formula  case  method  remark  result
a-InGaZnO4 terminated by OH at an areal density of 6.9 nm⁻²  band of the Zn-C stretch of CH2 bonded to C and Zn (mixed with the Ga-O stretch of O bonded to Ga, In and Zn; one mode per cell) at the reacting site after the step O-H* + ZnEt2 → O-ZnEt* + C2H6, in-plane cell area of 1.2 nm²  rev-vdW-DF2  such values missed their lab check in r2SCAN+rVV10; one small patch, and a learned potential made the glass; the product may have lower forms  harmonic wavenumber 521 cm-1
α-cristobalite SiO2(101) slab bearing 4.9 single silanols (≡Si-OH) per square nanometer of surface  gain peak (mostly the B-O stretch of O bonded to B and Hf) in the infrared difference spectrum (after less before, reacting groups only, field normal to the surface, 20 cm-1 line width) of the step B-O-H* + HfCl4 → B-O-HfCl3* + HCl (earlier: BCl3 binds at O-H and loses Cl as HCl, then H2O replaces the grafted group's Cl with OH, releasing HCl (twice)), in-plane cell area of 1.6 nm²  r2SCAN+rVV10  such values missed their lab check in r2SCAN+rVV10; the product may have lower forms  harmonic wavenumber 1247 cm-1
Si(100)-(2×1), with one H on each dimer atom  band of the symmetric Si-O stretch of O bonded to C and Si (the higher in wavenumber of 2 such; one mode per cell) at the reacting site after the step Si-H* + SiPh(OMe)3 → Si-SiPh(OMe)2* + MeOH, 1.2 nm² cell  r2SCAN+rVV10  the product may have lower forms  harmonic wavenumber 751 cm-1; harmonic wavenumber with D in place of H 718 cm-1
hydroxyl-terminated α-Al2O3(0001) (15.3 μ-OH/nm²)  gain peak (mostly the C-O stretch of CO bonded to Ru) in the infrared difference spectrum (after less before, reacting groups only, field normal to the surface, 20 cm-1 line width) of the step Ru(chd)(CO)3 → Ru(chd)(CO)2* + CO (chd = 1,3-cyclohexadiene), in-plane cell area of 1.4 nm²  r2SCAN+rVV10  such values missed their lab check in r2SCAN+rVV10; the product may have lower forms  harmonic wavenumber 1966 cm-1
β-Si3N4(0001) with 6.0 NH2 and 6.0 NH per nm²  band of the rock of NH2 bonded to Si (mixed with the antisymmetric Si-N stretch of NH bonded to two Si; 3 modes per cell) at the reacting site before the step N-H* + Hf(OMe)4 → N-Hf(OMe)3* + MeOH, 1.5 nm² cell  DFT (PBEsol)  such values missed their lab check in r2SCAN+rVV10; less sure, as it couples to atoms that were held  harmonic wavenumber (intensity-weighted mean) 891 cm-1
ferroelectric orthorhombic HfO2  C_O-Zr_Hf pair, charge -2, at a 4-fold site of O, C1 symmetry, local vibrational mode: the only one  PBEsol at r2SCAN's lattice  its lab check passed, but had no case like this  harmonic wavenumber 838 cm-1
bare iridium (111) substrate  band of the C-H stretch of CH2 bonded to C and Ir (the lower in wavenumber of 2 such; one mode per cell) at the reacting site after the step ZnEt* → Zn* + Et* (earlier: ZnEt2 dissociates at its bond to Et), in-plane cell area of 1.0 nm²  r2SCAN+rVV10  such values missed their lab check in r2SCAN+rVV10; noisy force constants; the product may have lower forms  harmonic wavenumber 2923 cm-1; anharmonic wavenumber (Morse estimate) 2769 cm-1; harmonic wavenumber with D in place of H 2130 cm-1
bare molybdenum (110) substrate  band of the C-H stretch of CH3 bonded to Mo and Si (the highest in wavenumber of 3 such; 2 modes per cell) at the reacting site after the step SiHMe3 → SiMe3* + H*, in-plane cell area of 1.1 nm²  r2SCAN+rVV10  such values missed their lab check in r2SCAN+rVV10; the product may have lower forms  harmonic wavenumber (intensity-weighted mean) 3024 cm-1; anharmonic wavenumber (Morse estimate) 2894 cm-1; harmonic wavenumber with D in place of H 2194 cm-1